Computed values

AuInSb (P3m1) was studied in r²SCAN, where its in-plane ρλ product equals 8.968 10⁻¹⁶ Ω m² and its ρλ product along [001] equals 8.875 10⁻¹⁶ Ω m². Within GGA-PBEsol, Ir4Cu3Si2 (#164) is found to have a C33 of 396.6 GPa, a C44 of 101.2 GPa, a Voigt-Reuss-Hill Poisson ratio ν_VRH of 0.333, a polycrystalline longitudinal sound velocity of 5.185 km/s, a S-wave velocity of the polycrystalline material of 2.592 km/s and a θD from the mean sound velocity of 372.1 K. Within MACE-MPA-0 (machine-learned potential), Mo4ZrHf (#216) is found to have an average volume per atom of 18 Å³ per atom. Within HSE, Ga2In3Sb3Te3 (#25) (remark: doubtful: it includes the strain energy of another functional's geometry) is found to have a mixing enthalpy with respect to Pmm2 Ga5Sb3Te3 and Pmm2 In5Sb3Te3 of -2.346 meV/atom. V2ZrHfGe2 (#107) was studied in HISS (remark: without LO-TO splitting), where its top zone-centre optical mode equals 307 cm⁻¹. FeCs2F5 (#123) was studied in r²SCAN, where its net magnetization equals 0.0 Bohr magnetons per atom. NbV2C2 (R-3m) was studied in HSE, where its C33 equals 472.8 GPa, its C44 equals 110.1 GPa, its Voigt-Reuss-Hill Poisson ratio ν_VRH equals 0.265, its polycrystalline longitudinal sound velocity equals 8.311 km/s, its S-wave velocity of the polycrystalline material equals 4.700 km/s and its θD from the mean sound velocity equals 702.5 K. Within optB86b-vdW, Bi4Se2S (R-3m) (at 4.5 GPa) is found to have a density of states within about 0.2 eV of the Fermi energy of 0.107 states/eV per atom.